{"formula": "NiMoB2", "sg": "Pnma", "case": "(210)-oriented surface, NM calculation", "xc": "DFT-r2SCAN", "work function φ [eV]": 4.8}
{"formula": "tetragonal dimolybdenum boride", "case": "(001)-oriented surface", "xc": "DFT-r2SCAN", "work function φ [eV]": 5.0}
{"formula": "Zn2Pt4TaTi", "sg": "P4/mmm", "case": "(113)-oriented surface", "xc": "DFT-r2SCAN", "work function φ [eV]": 4.5}
{"formula": "Nd3Li4Ge4", "sg": "Immm", "case": "(121)-oriented surface", "xc": "DFT-r2SCAN", "work function φ [eV]": 3.6}
{"formula": "Tc2WV", "sg": "Fm-3m", "case": "(110)-oriented surface", "xc": "DFT-r2SCAN", "work function φ [eV]": 4.8}
{"formula": "BaRh2Ge2", "sg": "I4/mmm", "case": "(105) surface", "xc": "DFT-PBEsol", "work function φ [eV]": 3.1}
{"formula": "Sn4In4Ca", "sg": "I4/mmm", "case": "(110)-oriented surface", "xc": "DFT-r2SCAN", "work function φ [eV]": 4.3}
{"formula": "Sc2BiO2", "sg": "I4/mmm", "case": "(102)-oriented surface", "xc": "DFT-r2SCAN", "work function φ [eV]": 3.6}
{"formula": "SnSb4As3", "sg": "P-3m1", "case": "(0001)-oriented surface", "xc": "DFT-r2SCAN", "work function φ [eV]": 4.3}
{"formula": "Au4Pd2Sc3", "sg": "I4/mmm", "case": "(001)-oriented surface", "xc": "DFT-r2SCAN", "work function φ [eV]": 4.7}
{"formula": "CuBaSbF", "sg": "P4/nmm", "case": "(114)-oriented surface", "xc": "r²SCAN+rVV10", "work function φ [eV]": 3.5}
{"formula": "SnLi3Ge2", "sg": "Cmmm", "case": "(130)-oriented surface", "xc": "r²SCAN+rVV10", "work function φ [eV]": 3.1}
{"formula": "Pd3MgCa2", "sg": "R-3m", "case": "(01-15)-oriented surface", "xc": "DFT-r2SCAN", "work function φ [eV]": 3.3}
{"formula": "cobalt(II) telluride (CoTe)", "sg": "P63/mmc", "case": "(10-11)-oriented surface", "xc": "DFT-r2SCAN", "work function φ [eV]": 4.9}
{"formula": "ThRu3C", "sg": "Pm-3m", "case": "(111) surface", "xc": "r²SCAN+rVV10", "work function φ [eV]": 4.3}
{"formula": "NbYB4", "sg": "Pbam", "case": "(211)-oriented surface", "xc": "DFT-r2SCAN", "work function φ [eV]": 3.8}